DFT results

## hydroxylated m-ZrO<sub>2</sub>(-111) at a bridging OH coverage of 4.5 nm⁻², surface Zr atom (bonded to 2 H and 6 O; 1.7 Å below the adsorbate-free surface's top heavy atom) beside intact adsorbed SiH3(NiPr2), θ = 0.75 nm⁻²
PBEsol ΔSCF on r2SCAN+rVV10 geometries results
remark: its lab check passed, but had no case like this; a bond of the surface opens; less sure for a transition metal in a compound
core-level Zr 3d5/2 binding-energy shift (relative to the substrate's own line): -0.48 eV